First-principles data

Calculations on Ba3SiO5 (#140) with DFT-r2SCAN (remark: without LO-TO splitting) yield a maximum zone-center phonon frequency (no LO-TO splitting) of 899 1/cm.
With DFT-r2SCAN, we obtain for BN (F-43m) a bulk modulus of 392 GPa. Experiment gives it a bulk modulus of 387 GPa (cubic).
With r²SCAN+rVV10, we obtain for Li2TeCl6 (P-31m) a density of 2.84 g/cm³, an E_hull (compound itself excluded from the hull) of 8 meV per atom and an atomization energy per atom of 2.88 eV per atom.
With PBE0, we obtain for AgHf7O16 (#1) (remark: the magnetic order is undecided) a net magnetic moment μ of 0.04 μB/atom.